{"compound": "Fe₂PtPd", "space_group": "P4/mmm", "system": "no spin", "method": "r2SCAN", "average DOS within approximately ±0.4 eV of the Fermi level [states/eV per atom]": 1.996}
{"compound": "CdGeO₂", "space_group": "P4/nmm", "system": "on the lattice of CdSnO2", "method": "LDA", "remark": "doubtful", "reciprocal of the direction-averaged inverse hole effective mass [mₑ]": 1.148}
{"compound": "Li₂InBi", "space_group": "Fm3̄m", "system": "at 2 GPa", "method": "PBEsol", "bulk modulus K [GPa]": 45}
{"compound": "WSiC₂", "space_group": "P3m1", "method": "PBEsol", "V/N [Å³/atom]": 11.5}
{"compound": "YScTa₂O₈", "space_group": "C2", "system": "+0.5% biaxial strain in the (001) plane", "method": "MACE-MPA-0 (machine-learned potential)", "E_strain [meV/atom]": 0.394, "direction-averaged in-plane stress σip (positive for tension) [GPa]": 1.043}
{"compound": "Bi₂Te₂Se", "system": "2D form", "method": "PBE+D3", "remark": "doubtful", "IP [eV]": 5.39}
{"compound": "CrTiNbN₃", "space_group": "P3m1", "system": "+2% biaxial strain in the (11-20) plane, other dimensions held", "method": "PET-OMat-S (machine-learned potential)", "E_strain [meV/atom]": 12.69, "direction-averaged in-plane stress σip (positive for tension) [GPa]": 10.14}
{"compound": "Cr₂O₃ (chromia)", "space_group": "R3̄c", "system": "+2.25% uniaxial strain along [11-20], other dimensions held", "method": "PBEsol", "remark": "doubtful", "reciprocal of the direction-averaged inverse hole effective mass [mₑ]": 2.610}
{"compound": "K5RbS6", "space_group": "Amm2", "system": "-1.5% biaxial strain in the (100) plane", "method": "r2SCAN+D4", "V/N [Å³/atom]": 30.3}
{"compound": "NaBiHf₂O₆", "space_group": "Fm3̄m", "method": "SevenNet-l3i5 (machine-learned potential)", "G_VRH [GPa]": 74.66, "E_VRH [GPa]": 195.2, "elastic stiffness coefficient c11 [GPa]": 335.6, "elastic stiffness coefficient c12 [GPa]": 85.83, "elastic stiffness coefficient c44 [GPa]": 52.21, "polycrystalline Poisson's ratio ν (Hill average)": 0.307}
{"compound": "ordered Cd₀.₅Zn₀.₅O", "space_group": "Cm", "system": "-1% biaxial strain in the (001) plane", "method": "PBEsol", "computed band gap [eV]": 0.00}
{"compound": "Hf₂Ta₃N₅", "space_group": "R3̄m", "method": "PW91", "remark": "doubtful", "average DOS within approximately ±0.2 eV of the Fermi level [states/eV per atom]": 0.365}